{"compound": "AlN(0001) surface with three F atoms per four surface Al atoms", "system": "O atom (bonded to H and C, and to Al of the surface; donating an H bond to F) of intact adsorbed EtOH, at a coverage of 1.00/nm²", "method": "r²SCAN ΔSCF on r²SCAN+rVV10 geometries", "remark": "its lab check passed, but had no case like this; the slab has an unscreened polarization field; the slab's own field lowers the top's lines by roughly 0.55 eV against the substrate's; a bond of the surface opens", "O 1s core-level binding energy (CLBE, from the surface's pre-adsorption vacuum level, aligned to one measured peak) [eV]": 539.83}
{"compound": "aqueous cleavage of the Si-O bond of Si(CH2CH2CF3)(CH3)2-OSiH3 (a cluster model of a silylated oxide or low-k film) by F⁻", "system": "3 added explicit waters, c(etchant) = 1 mol/L, along the associative path", "method": "ωB97M-V/C-PCM//B3LYP-D4", "remark": "this method missed its lab check", "free energy of the pre-reaction complex with respect to the isolated reactants at 25 °C [kJ/mol]": 46.3, "ΔG_TS1 relative to the sum of the isolated reactants (Si–F bond making, T = 25 °C) [kJ/mol]": 81.3, "ΔG of the adduct intermediate with respect to the separate reactants at 25 °C [kJ/mol]": 71.3, "free energy of the second transition state (Si–O bond breaking) relative to the isolated reactants at 25 °C [kJ/mol]": 81.3, "ΔG of the product complex vs. separated reactants (25 °C) [kJ/mol]": 62.7}
{"compound": "ordered Hf0.5Zr0.5O2", "space_group": "Pc", "system": "(N_O + Y_Hf) complex, polar orthorhombic phase, Hf and Zr in alternate (001) planes, charge +3, spin 1/2, on the O site with 2 Hf and 1 Zr at a mean 2.11 Å, about C1 symmetry, nucleus: O with 1 N at 1.33 Å, 2 Zr at 2.24 to 2.27 Å and 1 Hf at 2.70 Å, 1.33 Å from the atom with the most spin", "method": "r²SCAN on HSE06 geometries", "remark": "in a test radical the isotropic part was over 25% off the all-electron value", "isotropic ¹⁷O HFCC [MHz]": -31.7, "axial component of the ¹⁷O hyperfine tensor, (A∥ − A_iso)/2 [MHz]": -37.5}
{"compound": "free-standing (101) slab of tetragonal (P42/nmc) ZrO2 with 6 cation layers", "system": "bare slab with 1 Ca replacing Zr in the second cation layer and 1 oxygen vacancy per 45 Å² in-plane cell, indices in the 3.6 × 3.6 × 5.2 Å basis", "method": "LDA on r²SCAN+rVV10 geometries", "remark": "the same calculation in r2SCAN+rVV10 missed its lab check; the doped film is only metastable with the dopants in the middle; includes a rearrangement of a face with the dopants in the middle", "ΔE_seg(Ca) relative to the middle of the film, < 0 if favorable [eV per Ca]": -0.838}
{"compound": "HN(CH3)2 on θ-CuAl2(101), Al/Cu termination", "method": "rev-vdW-DF2", "remark": "this method missed its lab check on binding energies", "harmonic Gibbs free energy of adsorption at 10 Pa and 200 °C [eV]": 0.13, "harmonic Gibbs free energy of adsorption at 10 Pa and 300 °C [eV]": 0.38, "harmonic Gibbs free energy of adsorption at 10 Pa and 400 °C [eV]": 0.62}
{"compound": "the gas-phase dissociative ionization e⁻ + As(NCO)3 → As(NCO)2⁺ + NCO + 2 e⁻", "method": "CCSD(T)//ωB97X-D3(BJ)", "remark": "not checked against measurements", "0 K thermochemical threshold energy [eV]": 11.38}
{"compound": "HfO2", "space_group": "Pca21", "system": "N on O's site next to Ta on Hf's site, in its lowest form at each charge", "method": "DD-r²SCAN", "remark": "not checked against measurements", "minimum principal component of the elastic dipole tensor for q = 0 (positive = expansive) [eV]": -4.1, "intermediate eigenvalue of the elastic dipole tensor in charge state 0 (positive for lattice expansion) [eV]": -1.9, "largest eigenvalue of the defect force-dipole tensor at charge 0 (positive when the defect expands the lattice) [eV]": -0.9}
{"compound": "gaseous Fe(C6H6)(C4H6)", "system": "name: (benzene)(butadiene)iron", "method": "binary-encounter-Bethe (BEB) theory on Hartree-Fock orbitals with an ωB97M-V threshold", "remark": "not checked against measurements; its ionization threshold is unsure", "k_ion (Maxwellian electrons, kBT = 2 eV) [m³/s]": 2.6e-15, "k_ion (Maxwellian electrons, kBT = 3 eV) [m³/s]": 1.2e-14, "k_ion (Maxwellian electrons, kBT = 5 eV) [m³/s]": 5e-14, "k_ion (Maxwellian electrons, kBT = 10 eV) [m³/s]": 2.1e-13}
{"compound": "individual Al adatom at the Ru(0001) B-step with triangular microfacets", "method": "r²SCAN+rVV10", "remark": "this method missed its lab check on barriers; the slab's magnetism may be an artefact", "diffusion barrier for hops on the terrace above the step [eV]": 0.215, "Ed for hopping along the lower side of the step edge [eV]": 0.296, "Ehrlich–Schwöbel barrier via hopping (saddle-point energy at the step minus that on the terrace) [eV]": 0.584}
{"compound": "alpha-quartz GeO2", "system": "point defect Hf_Ge, net magnetization 1 μB (q = +1), 0 μB (q = 0)", "method": "DD-r²SCAN + one-dimensional multiphonon theory with HSE06 coupling", "remark": "the carrier changes its orbital on the way; from an extrapolated curve; near or past the s-wave limit, so it only shows fast capture; such values missed their lab check badly, and real capture can be far faster", "σp(T = 300 K) for direct multiphonon capture of a hole at a defect of charge 0 [cm²]": 1.2e-14}
{"compound": "amorphous Ga-Zn oxide (Ga:Zn = 1:1)", "system": "O atom (bonded to 1 Ga and 3 Zn at 1.86 to 2.08 Å), defect-free, quenched sample 6", "method": "LAK on r²SCAN geometries", "remark": "such values missed their lab check; a learned potential made the glass", "NQCC C_Q for ¹⁷O [MHz]": -2.02}
{"compound": "bare In0.5Ga0.5As(110)", "system": "F atom (in F3S, which has no bond to the surface; bonded to S; F-S 1.58 Å) of reacted SF6 (split into F3S (with no bond to the surface), F (on In), F (on As) and F (on Ga)), coverage 0.69 per nm²", "method": "r²SCAN ΔSCF on r²SCAN+rVV10 geometries", "remark": "not checked against measurements; the alloy is an ordered stand-in; other products may be lower; less sure, as electrons probably drifted into a level that the hole pulls down", "EB(F 1s) − EB(F 1s, F bonded to S in SF6 gas) [eV]": -2.16, "final-state contribution to the F 1s core-level shift relative to F bonded to S in gas-phase SF6 [eV]": -2.38}
{"compound": "IrAl", "space_group": "Pm-3m", "system": "randomly placed Ti atoms on Al sites, 2.8 per 100 lattice sites, or 6% of the Al sites, atoms at rest, averaged over directions", "method": "r²SCAN + Kubo-Greenwood on PBEsol geometries", "remark": "the extrapolation to zero broadening is over 20% unsure; spin-orbit coupling, which is left out, would probably raise it", "electrical resistivity in the T → 0 limit [μΩ-cm]": 44.9, "specific residual resistivity of the defects ρ0/c [μΩ cm per % of sites]": 16}
{"compound": "Ir(CH2CHCH2)3 adsorbed on Ir(211) precovered with 2.2 CH2CHCH2 per nm²", "system": "1.82 nm² cell", "method": "RPBE//rev-vdW-DF2", "remark": "a rough estimate, and no saddle; the path's top lies elsewhere", "E_pen through the adlayer (relative to the gas phase) [eV]": 3.89}
{"compound": "amorphous HfO2 on amorphous InGaZn4O7", "system": "O atom (bonded to 3 Zn at 1.91 to 2.21 Å and 1 In at 2.17 Å; 3.7 Å from the defect's centre; 2.8 Å into the amorphous InGaZn4O7 from the interface) at an O vacancy with added 2 H (charge +2; 1.4 Å into the amorphous InGaZn4O7 from the interface) in a stack", "method": "HSE06", "remark": "one small model of the interface; includes a wider rearrangement of the stack; atoms move off their sites", "O IAO charge (ground state) [e]": -1.25}
{"compound": "adsorbate-free Pd (111) facet", "system": "surface Pd atom (bonded to 9 Pd, and to W of the adsorbate; 0.1 Å above the adsorbate-free surface's top heavy atom; one of 2 alike) beside the adsorbed product of the step WCl5 → WCl4* + Cl*, at a coverage of 0.95/nm²", "method": "r²SCAN+rVV10", "remark": "the product may have lower forms", "minimum bond distance r_min(Pd–Pd) [Å]": 2.67, "upper end of the Pd–Pd bond-length range [Å]": 2.89, "distance from surface Pd to the bonded W atom of the adsorbate [Å]": 2.91}